* β-Ga2O3, Ti–vacancy complex (Ti_Ga–V_O), CN(Ga site) = 6 O at 2.00 Å on average, CN(O site) = 3 Ga at 1.87 Å on average, total moment 0 μ_B in the +1 charge state and 1 μ_B in the 0 charge state: HISS (remark: the pair isn't bound at some charges; such values missed their lab check) classical (Franck-Condon) emission energy for radiative electron capture at charge +1 0.55 eV, vertical excitation energy from the defect level to the CBM, initial charge state 0 3.02 eV
* AlN, N-site Sb (Sb_N), μ_tot(q = +2) = 2 μB, μ_tot(q = +1) = 1 μB: hybrid DFT (HSE06) (remark: the spin is unsure; such energies were too low in their lab check) classical (Franck-Condon) emission energy for radiative electron capture at charge +2 3.52 eV, vertical excitation energy from the defect level to the CBM, initial charge state +1 4.83 eV, vertical optical emission energy, defect to valence band, charge +1 before capture 0.76 eV, vertical absorption energy for exciting a valence band electron to the defect at charge +2 2.07 eV
* zinc-blende ZnSe (F-43m), Au on Zn's site, net spin 1 μB at charge 0 and 0 μB at charge -1: HISS (remark: such values missed their lab check) classical (Franck-Condon) emission energy for radiative electron capture at charge 0 1.78 eV, vertical excitation energy from the defect level to the CBM, initial charge state -1 2.27 eV, vertical optical emission energy, defect to valence band, charge -1 before capture 0.59 eV, vertical absorption energy for exciting a valence band electron to the defect at charge 0 1.08 eV
* rutile GeO2 (P4_2/mnm, no. 136), Ge-site Cd (Cd_Ge), μ_tot(q = 0) = 2 μB, μ_tot(q = -1) = 1 μB: DFT (r2SCAN) (remark: such energies were too low in their lab check) classical (Franck-Condon) emission energy for radiative electron capture at charge 0 1.69 eV, vertical absorption energy for exciting a valence band electron to the defect at charge 0 0.82 eV
* cubic boron monoarsenide, substitutional copper impurity at the boron site, total spin moment of 2 μB in the 0 charge state and 1 μB in the -1 charge state: HISS (remark: the spin is unsure; such values missed their lab check) classical (Franck-Condon) emission energy for radiative electron capture at charge 0 1.50 eV, vertical excitation energy from the defect level to the CBM, initial charge state -1 1.76 eV, vertical optical emission energy, defect to valence band, charge -1 before capture 0.39 eV, vertical absorption energy for exciting a valence band electron to the defect at charge 0 0.65 eV
* ordered Hf0.5Zr0.5O2 (Pc, no. 7), oxygen divacancy (V_O–V_O), on the O site with 2 Hf + 1 Zr neighbours at a mean 2.11 Å and the O site with 2 Hf + 2 Zr neighbours at a mean 2.19 Å, net spin 1 μB at charge -1 and 0 μB at charge -2, metastable configuration at charge -1: DFT (r2SCAN) (remark: one charge is never the lowest (negative U); the host also self-traps holes; such energies were too low in their lab check) vertical optical emission energy, defect to valence band, charge -2 before capture 3.36 eV
* Si, B–C complex (B_Si–C_i), μ_tot(q = +1) = 0 μB, μ_tot(q = 0) = 1 μB: DD-r2SCAN (remark: such values missed their lab check) classical (Franck-Condon) emission energy for radiative electron capture at charge +1 0.15 eV, vertical absorption energy for exciting a valence band electron to the defect at charge +1 1.00 eV
* zinc-blende ZnS (F-43m), Ni on Zn's site, net spin 2 μB at charge 0 and 1 μB at charge -1: DFT (r2SCAN) (remark: such energies were too low in their lab check) classical (Franck-Condon) emission energy for radiative electron capture at charge 0 0.61 eV, vertical excitation energy from the defect level to the CBM, initial charge state -1 1.10 eV, vertical optical emission energy, defect to valence band, charge -1 before capture 1.61 eV, vertical absorption energy for exciting a valence band electron to the defect at charge 0 2.10 eV
* zinc-blende SiGe (F-43m), P on Ge's site next to a vacancy of Si, an ordered alloy, net spin 2 μB at charge -1 and 1 μB at charge -2: DD-r2SCAN (remark: the spin is unsure; such values missed their lab check) classical (Franck-Condon) emission energy for radiative electron capture at charge -1 0.09 eV, vertical excitation energy from the defect level to the CBM, initial charge state -2 0.39 eV, vertical optical emission energy, defect to valence band, charge -2 before capture 0.70 eV, vertical absorption energy for exciting a valence band electron to the defect at charge -1 1.01 eV
* zinc-blende GaAs (F-43m), Au on Ga's site, net spin 3 μB at charge +1 and 2 μB at charge 0: HISS (remark: the spin is unsure; such values missed their lab check) classical (Franck-Condon) emission energy for radiative electron capture at charge +1 1.53 eV, vertical absorption energy for exciting a valence band electron to the defect at charge +1 0.18 eV
* monoclinic ZrO2, Zr-site Ba (Ba_Zr), μ_tot(q = +1) = 1 μB, μ_tot(q = 0) = 0 μB: DFT (r2SCAN) (remark: the same atoms are lower as another defect; such energies were too low in their lab check) classical (Franck-Condon) emission energy for radiative electron capture at charge +1 2.76 eV
* 4H-SiC (P63mc), vanadium (V, which isn't a vacancy) on Si's site next to a vacancy of Si, on the hexagonal site of Si and the quasi-cubic site of Si, net spin 2 μB at charge -1 and 1 μB at charge -2: hybrid DFT (HSE06) (remark: the spin is unsure; such energies were too low in their lab check) classical (Franck-Condon) emission energy for radiative electron capture at charge -1 0.44 eV, vertical excitation energy from the defect level to the CBM, initial charge state -2 1.20 eV, vertical optical emission energy, defect to valence band, charge -2 before capture 1.94 eV, vertical absorption energy for exciting a valence band electron to the defect at charge -1 2.70 eV
* monoclinic HfO2 (P2_1/c, no. 14), C–Sn complex (C_O–Sn_Hf), O site type: 3 × Hf at mean 2.08 Å, spin polarization 0 μB at q = +2 and 1 μB at q = +1, metastable minimum used for q = +1: DD-r2SCAN (remark: it has rearranged away from the named sites; one charge is never the lowest (negative U); such values missed their lab check) classical (Franck-Condon) emission energy for radiative electron capture at charge +2 0.43 eV, vertical excitation energy from the defect level to the CBM, initial charge state +1 2.70 eV
* InGaZnO4 (P2/m), W on In's site next to a vacancy of Zn, with its cations ordered, on the In site with 6 O neighbours at a mean 2.19 Å, net spin 1 μB at charge +2 and 0 μB at charge +1: DD-r2SCAN (remark: such values missed their lab check) classical (Franck-Condon) emission energy for radiative electron capture at charge +2 1.42 eV, vertical absorption energy for exciting a valence band electron to the defect at charge +2 2.66 eV
* GaN, Ca–P complex (Ca_Ga–P_N), total magnetization (μB): 1 for q = +2, 0 for q = +1, metastable minimum for q = +1: hybrid DFT (HSE06) (remark: it has rearranged away from the named sites; one charge is never the lowest (negative U); such energies were too low in their lab check) classical (Franck-Condon) emission energy for radiative electron capture at charge +2 1.71 eV, vertical excitation energy from the defect level to the CBM, initial charge state +1 3.16 eV, vertical optical emission energy, defect to valence band, charge +1 before capture 0.06 eV, vertical absorption energy for exciting a valence band electron to the defect at charge +2 1.51 eV
* alpha-Al2O3 (R-3c), F on O's site next to a vacancy of O, net spin 0 μB at charge +3 and 1 μB at charge +2, in a metastable form at charge +3: DFT (r2SCAN) (remark: the pair isn't bound at some charges; such energies were too low in their lab check) classical (Franck-Condon) emission energy for radiative electron capture at charge +3 3.41 eV, vertical excitation energy from the defect level to the CBM, initial charge state +2 6.50 eV, vertical optical emission energy, defect to valence band, charge +2 before capture 0.65 eV, vertical absorption energy for exciting a valence band electron to the defect at charge +3 3.74 eV
* h-BN (P63/mmc), Mg on B's site, net spin 1 μB at charge 0 and 0 μB at charge -1: DD-r2SCAN (remark: it has rearranged away from the named sites; such values missed their lab check) classical (Franck-Condon) emission energy for radiative electron capture at charge 0 3.49 eV, vertical excitation energy from the defect level to the CBM, initial charge state -1 4.99 eV, vertical optical emission energy, defect to valence band, charge -1 before capture 1.74 eV, vertical absorption energy for exciting a valence band electron to the defect at charge 0 3.25 eV
* ZnTe (F-43m), Sc on Zn's site, net spin 0 μB at charge +1 and 1 μB at charge 0: DFT (r2SCAN) (remark: such energies were too low in their lab check) classical (Franck-Condon) emission energy for radiative electron capture at charge +1 0.15 eV, vertical excitation energy from the defect level to the CBM, initial charge state 0 0.43 eV, vertical optical emission energy, defect to valence band, charge 0 before capture 1.37 eV, vertical absorption energy for exciting a valence band electron to the defect at charge +1 1.65 eV
* hexagonal La2O3 (P-3m1), Cr on La's site, net spin 2 μB at charge +1 and 3 μB at charge 0: HISS (remark: such values missed their lab check) classical (Franck-Condon) emission energy for radiative electron capture at charge +1 1.06 eV, vertical excitation energy from the defect level to the CBM, initial charge state 0 4.64 eV
* Cu2O (Pn-3m), Cl on O's site, net spin 1 μB at charge 0 and 0 μB at charge -1, in a metastable form at charge 0: DFT (r2SCAN) (remark: it has rearranged away from the named sites; one charge is never the lowest (negative U); such energies were too low in their lab check) classical (Franck-Condon) emission energy for radiative electron capture at charge 0 0.39 eV, vertical excitation energy from the defect level to the CBM, initial charge state -1 0.57 eV, vertical optical emission energy, defect to valence band, charge -1 before capture 0.22 eV, vertical absorption energy for exciting a valence band electron to the defect at charge 0 0.40 eV
* beta-Si3N4 (P63/m), Hf on Si's site next to interstitial O, net spin 1 μB at charge -1 and 0 μB at charge -2, in a metastable form at charge -2: HISS (remark: one charge is never the lowest (negative U); such values missed their lab check) classical (Franck-Condon) emission energy for radiative electron capture at charge -1 2.18 eV, vertical excitation energy from the defect level to the CBM, initial charge state -2 5.19 eV, vertical optical emission energy, defect to valence band, charge -2 before capture 1.43 eV, vertical absorption energy for exciting a valence band electron to the defect at charge -1 4.44 eV
* C (Fd-3m, no. 227), O–vacancy pair (O_C–V_C), μ_tot(q = +2) = 0 μB, μ_tot(q = +1) = 1 μB: HISS (remark: may be a broken-symmetry spin state; such values missed their lab check) classical (Franck-Condon) emission energy for radiative electron capture at charge +2 5.72 eV, vertical excitation energy from the defect level to the CBM, initial charge state +1 5.99 eV, vertical absorption energy for exciting a valence band electron to the defect at charge +2 0.30 eV
* cassiterite (SnO2), Sn-site Os (Os_Sn), μ_tot(q = +3) = 1 μB, μ_tot(q = +2) = 0 μB: HISS (remark: such values missed their lab check) classical (Franck-Condon) emission energy for radiative electron capture at charge +3 2.80 eV, vertical absorption energy for exciting a valence band electron to the defect at charge +3 1.25 eV
* zinc-blende InP (F-43m), Re on In's site, net spin 1 μB at charge +1 and 0 μB at charge 0: HISS (remark: such values missed their lab check) classical (Franck-Condon) emission energy for radiative electron capture at charge +1 0.92 eV, vertical excitation energy from the defect level to the CBM, initial charge state 0 1.14 eV, vertical optical emission energy, defect to valence band, charge 0 before capture 0.58 eV, vertical absorption energy for exciting a valence band electron to the defect at charge +1 0.80 eV
* Ge, N–O complex (N_Ge–O_i), μ_tot(q = 0) = 1 μB, μ_tot(q = -1) = 0 μB: DD-r2SCAN (remark: such values missed their lab check) classical (Franck-Condon) emission energy for radiative electron capture at charge 0 0.10 eV, vertical absorption energy for exciting a valence band electron to the defect at charge 0 0.61 eV
* cubic Y2O3 (Ia-3), Zn on Y's site, on the Y site with 6 O neighbours at a mean 2.28 Å, net spin 1 μB at charge -2 and 0 μB at charge -3: HISS (remark: it has rearranged away from the named sites; one charge is never the lowest (negative U); the host also self-traps holes; such values missed their lab check) vertical optical emission energy, defect to valence band, charge -3 before capture 4.35 eV
* ZnO, Sn–H complex (Sn_Zn–H_i), μ_tot(q = +2) = 1 μB, μ_tot(q = +1) = 0 μB: HISS (remark: one charge is never the lowest (negative U); the pair isn't bound at some charges; such values missed their lab check) classical (Franck-Condon) emission energy for radiative electron capture at charge +2 0.99 eV, vertical excitation energy from the defect level to the CBM, initial charge state +1 2.99 eV, vertical optical emission energy, defect to valence band, charge +1 before capture 0.47 eV, vertical absorption energy for exciting a valence band electron to the defect at charge +2 2.47 eV
* sinoite (Si2N2O), Si-site Cu (Cu_Si), μ_tot(q = -1) = 2 μB, μ_tot(q = -2) = 1 μB: HISS (remark: such values missed their lab check) classical (Franck-Condon) emission energy for radiative electron capture at charge -1 3.84 eV, vertical excitation energy from the defect level to the CBM, initial charge state -2 5.35 eV, vertical optical emission energy, defect to valence band, charge -2 before capture 2.08 eV, vertical absorption energy for exciting a valence band electron to the defect at charge -1 3.59 eV
* MgO, Mg-site Co (Co_Mg), total magnetization (μB): 2 for q = +1, 3 for q = 0, metastable minimum for q = +1: HISS (remark: a lower electronic state was found; such values missed their lab check) classical (Franck-Condon) emission energy for radiative electron capture at charge +1 4.35 eV, vertical excitation energy from the defect level to the CBM, initial charge state 0 7.57 eV, vertical optical emission energy, defect to valence band, charge 0 before capture 0.24 eV, vertical absorption energy for exciting a valence band electron to the defect at charge +1 3.46 eV
* GaP, Ga-site Ir (Ir_Ga), μ_tot(q = +2) = 0 μB, μ_tot(q = +1) = 1 μB: HISS (remark: such values missed their lab check) classical (Franck-Condon) emission energy for radiative electron capture at charge +2 2.08 eV, vertical excitation energy from the defect level to the CBM, initial charge state +1 2.51 eV, vertical absorption energy for exciting a valence band electron to the defect at charge +2 0.46 eV
* α-quartz SiO2 (P3_221, no. 154), As–Zr complex (As_Si–Zr_Si), μ_tot(q = +1) = 0 μB, μ_tot(q = 0) = 1 μB: DFT (r2SCAN) (remark: one charge is never the lowest (negative U); such energies were too low in their lab check) classical (Franck-Condon) emission energy for radiative electron capture at charge +1 0.82 eV, vertical excitation energy from the defect level to the CBM, initial charge state 0 6.11 eV, vertical optical emission energy, defect to valence band, charge 0 before capture 0.50 eV, vertical absorption energy for exciting a valence band electron to the defect at charge +1 5.79 eV